First-principles data

Crystal	Symmetry	Theory	Result
orthorhombic Cs6SCl2	Pnnm	r2SCAN+rVV10	electrons per atom (filled shells, Cs 5p) 6.0; band centre from the Fermi level (filled shells, Cs 5p) -10.80 eV; electrons per atom (filled shells, S 3p) 5.5; band centre from the Fermi level (filled shells, S 3p) -2.37 eV; electrons per atom (filled shells, Cl 3p) 5.8; band centre from the Fermi level (filled shells, Cl 3p) -5.18 eV
rhombohedral BiNiO3	R-3	r2SCAN+U	electrons per atom (filled shells, Bi 6s) 1.5; band centre from the Fermi level (filled shells, Bi 6s) -9.16 eV; electrons per atom (filled shells, Bi 6p) 1.2; band centre from the Fermi level (filled shells, Bi 6p) -4.91 eV; electrons per atom (filled shells, Ni 3d) 8.2; band centre from the Fermi level (filled shells, Ni 3d) -3.44 eV
NiGeAsO6	P-31c	r2SCAN+U	electrons per atom (filled shells, Ni 3d) 8.1; band centre from the Fermi level (filled shells, Ni 3d) -2.78 eV; electrons per atom (filled shells, Ge 4s) 0.6; band centre from the Fermi level (filled shells, Ge 4s) -7.95 eV; electrons per atom (filled shells, Ge 4p) 0.9; band centre from the Fermi level (filled shells, Ge 4p) -4.92 eV
monoclinic KEr(NH2)4	C2/c	DFT (r2SCAN)	electrons per atom (filled shells, K 3p) 6.0; band centre from the valence band top (filled shells, K 3p) -12.51 eV; electrons per atom (filled shells, Er 5d) 1.2; band centre from the valence band top (filled shells, Er 5d) -2.26 eV; electrons per atom (filled shells, N 2p) 4.4; band centre from the valence band top (filled shells, N 2p) -2.67 eV
trigonal ZrMo2O8	P-3m1	DFT (r2SCAN)	electrons per atom (filled shells, Zr 4d) 1.6; band centre from the valence band top (filled shells, Zr 4d) -2.97 eV; electrons per atom (filled shells, Mo 4d) 3.4; band centre from the valence band top (filled shells, Mo 4d) -3.42 eV; electrons per atom (filled shells, O 2p) 4.7; band centre from the valence band top (filled shells, O 2p) -1.75 eV
monoclinic YbPuGe2O7	C2	r2SCAN+U	electrons per atom (filled shells, O 2p) 4.9; band centre from the Fermi level (filled shells, O 2p) -4.49 eV
monoclinic ScGa6Al2	P2_1/c	DFT (r2SCAN)	electrons per atom (filled shells, Al 3p) 1.9; band centre from the Fermi level (filled shells, Al 3p) -4.21 eV
tetragonal BaAgSb	I4_1md	r2SCAN+rVV10	electrons per atom (filled shells, Sb 5p) 4.6; band centre from the valence band top (filled shells, Sb 5p) -1.89 eV
monoclinic C6H5AlO6P2	P2_1/c	r2SCAN+rVV10	electrons per atom (filled shells, Al 3p) 0.7; band centre from the valence band top (filled shells, Al 3p) -5.29 eV; electrons per atom (filled shells, H 1s) 0.6; band centre from the valence band top (filled shells, H 1s) -5.25 eV; electrons per atom (filled shells, C 2p) 2.9; band centre from the valence band top (filled shells, C 2p) -3.80 eV
tetragonal CrPd12Cu3	P4/mmm	DFT (r2SCAN)	electrons per atom (filled shells, Cr 3d) 4.8; band centre from the Fermi level (filled shells, Cr 3d) -1.82 eV; electrons per atom (filled shells, Pd 4d) 9.3; band centre from the Fermi level (filled shells, Pd 4d) -2.70 eV; electrons per atom (filled shells, Cu 3d) 9.8; band centre from the Fermi level (filled shells, Cu 3d) -2.02 eV
monoclinic ZrTaS4	P2/m	r2SCAN+rVV10	electrons per atom (filled shells, Zr 4d) 2.7; electrons per atom (filled shells, Ta 5d) 3.7; electrons per atom (filled shells, S 3p) 4.5; band centre from the Fermi level (filled shells, S 3p) -3.83 eV
monoclinic Fr5KH6	C2/m	r2SCAN+rVV10	electrons per atom (filled shells, K 3p) 6.0; band centre from the valence band top (filled shells, K 3p) -13.57 eV; electrons per atom (filled shells, H 1s) 1.6; band centre from the valence band top (filled shells, H 1s) -0.74 eV
monoclinic CsNbO(P2O7)	P2_1/c	DFT (r2SCAN)	electrons per atom (filled shells, Cs 5p) 6.0; band centre from the valence band top (filled shells, Cs 5p) -5.29 eV; electrons per atom (filled shells, Nb 4d) 2.6; band centre from the valence band top (filled shells, Nb 4d) -3.44 eV; electrons per atom (filled shells, P 3p) 1.1; band centre from the valence band top (filled shells, P 3p) -5.14 eV
monoclinic Zr8Co2Ru	C2/m	DFT (r2SCAN)	electrons per atom (filled shells, Zr 4d) 3.1; band centre from the Fermi level (filled shells, Zr 4d) -1.91 eV; electrons per atom (filled shells, Co 3d) 7.9; band centre from the Fermi level (filled shells, Co 3d) -1.98 eV; electrons per atom (filled shells, Ru 4d) 7.4; band centre from the Fermi level (filled shells, Ru 4d) -2.61 eV
tetragonal C9H20Br5N	I-4	r2SCAN+rVV10	electrons per atom (filled shells, Br 4p) 5.1; band centre from the valence band top (filled shells, Br 4p) -1.87 eV
hexagonal Mg6RhSn2	P-62m	DFT (r2SCAN)	electrons per atom (filled shells, Rh 4d) 9.0; band centre from the Fermi level (filled shells, Rh 4d) -2.20 eV; electrons per atom (filled shells, Sn 5s) 1.8; band centre from the Fermi level (filled shells, Sn 5s) -7.31 eV; electrons per atom (filled shells, Sn 5p) 3.9; band centre from the Fermi level (filled shells, Sn 5p) -2.63 eV
LiSr3PtO6	R-3c	DFT (r2SCAN)	electrons per atom (filled shells, Pt 5d) 7.3; band centre from the Fermi level (filled shells, Pt 5d) -4.48 eV; electrons per atom (filled shells, O 2p) 5.1; band centre from the Fermi level (filled shells, O 2p) -2.37 eV
rhombohedral Ba2BiAt	R-3m	r2SCAN+rVV10	electrons per atom (filled shells, At 6p) 5.7; band centre from the valence band top (filled shells, At 6p) -3.49 eV
Sc4Pt7Si2	Pbam	DFT (r2SCAN)	electrons per atom (filled shells, Sc 3d) 1.8; band centre from the Fermi level (filled shells, Sc 3d) -2.87 eV; electrons per atom (filled shells, Pt 5d) 9.0; band centre from the Fermi level (filled shells, Pt 5d) -3.92 eV; electrons per atom (filled shells, Si 3p) 3.0; band centre from the Fermi level (filled shells, Si 3p) -4.65 eV
La5AgSi3	P-62m	DFT (r2SCAN)	electrons per atom (filled shells, La 5d) 2.1; band centre from the Fermi level (filled shells, La 5d) -1.83 eV; electrons per atom (filled shells, La 4f) 0.2; band centre from the Fermi level (filled shells, La 4f) -1.25 eV; electrons per atom (filled shells, Ag 4d) 9.7; band centre from the Fermi level (filled shells, Ag 4d) -5.21 eV
tetragonal Zr2CrPt	P4/mmm	DFT (r2SCAN)	electrons per atom (filled shells, Zr 4d) 3.0; band centre from the Fermi level (filled shells, Zr 4d) -2.41 eV; electrons per atom (filled shells, Cr 3d) 5.2; band centre from the Fermi level (filled shells, Cr 3d) -1.56 eV; electrons per atom (filled shells, Pt 5d) 8.9; band centre from the Fermi level (filled shells, Pt 5d) -4.22 eV
orthorhombic Rb5O2Br	Cmcm	r2SCAN+rVV10	electrons per atom (filled shells, Rb 4p) 6.0; band centre from the valence band top (filled shells, Rb 4p) -11.31 eV; electrons per atom (filled shells, O 2p) 5.4; band centre from the valence band top (filled shells, O 2p) -0.34 eV; electrons per atom (filled shells, Br 4p) 5.7; band centre from the valence band top (filled shells, Br 4p) -3.99 eV
Y6RhP2Se3	C2/m	DFT (r2SCAN)	electrons per atom (filled shells, Y 4d) 2.0; electrons per atom (filled shells, Rh 4d) 8.5; band centre from the Fermi level (filled shells, Rh 4d) -2.55 eV; electrons per atom (filled shells, P 3p) 4.0; band centre from the Fermi level (filled shells, P 3p) -3.26 eV; electrons per atom (filled shells, Se 4p) 4.7
monoclinic Rb3UCl7	Cm	r2SCAN+U	electrons per atom (filled shells, Rb 4p) 6.0; band centre from the valence band top (filled shells, Rb 4p) -9.49 eV; electrons per atom (filled shells, U 6d) 2.1; electrons per atom (filled shells, U 5f) 2.7; band centre from the valence band top (filled shells, U 5f) -0.73 eV; electrons per atom (filled shells, Cl 3p) 5.5
La2CuN2	I4/mmm	DFT (r2SCAN)	electrons per atom (filled shells, La 5d) 1.7; band centre from the Fermi level (filled shells, La 5d) -2.91 eV; electrons per atom (filled shells, La 4f) 0.2; band centre from the Fermi level (filled shells, La 4f) -2.52 eV; electrons per atom (filled shells, Cu 3d) 9.4; band centre from the Fermi level (filled shells, Cu 3d) -3.97 eV
triclinic MgMn5Ti(PO4)6	P1	r2SCAN+U	electrons per atom (filled shells, O 2p) 5.1; band centre from the valence band top (filled shells, O 2p) -4.01 eV
tetragonal RuZn2	I4_1/amd	DFT (r2SCAN)	electrons per atom (filled shells, Ru 4d) 7.9; band centre from the Fermi level (filled shells, Ru 4d) -2.33 eV; electrons per atom (filled shells, Zn 3d) 10; band centre from the Fermi level (filled shells, Zn 3d) -7.51 eV
orthorhombic KLaMnTe3	Cmcm	r2SCAN+rVV10	electrons per atom (filled shells, K 3p) 6.0; band centre from the valence band top (filled shells, K 3p) -13.64 eV; electrons per atom (filled shells, La 5d) 1.9; electrons per atom (filled shells, La 4f) 0.2; band centre from the valence band top (filled shells, La 4f) -0.83 eV; electrons per atom (filled shells, Mn 3d) 5.4
hexagonal Mg2Ge	P-62m	DFT (r2SCAN)	electrons per atom (filled shells, Ge 4s) 1.7; band centre from the Fermi level (filled shells, Ge 4s) -8.66 eV; electrons per atom (filled shells, Ge 4p) 4.5; band centre from the Fermi level (filled shells, Ge 4p) -2.62 eV
TlCu2F4	C2/c	r2SCAN+U	electrons per atom (filled shells, F 2p) 5.7; band centre from the valence band top (filled shells, F 2p) -5.14 eV
tetragonal BaRhAuP	P4/nmm	DFT (r2SCAN)	electrons per atom (filled shells, P 3p) 3.9; band centre from the Fermi level (filled shells, P 3p) -4.40 eV
monoclinic C2H5IN6PbS	P2_1/c	r2SCAN+rVV10	electrons per atom (filled shells, Pb 6s) 1.9; band centre from the valence band top (filled shells, Pb 6s) -6.41 eV; electrons per atom (filled shells, Pb 6p) 1.3; band centre from the valence band top (filled shells, Pb 6p) -3.30 eV; electrons per atom (filled shells, C 2p) 2.0; band centre from the valence band top (filled shells, C 2p) -6.52 eV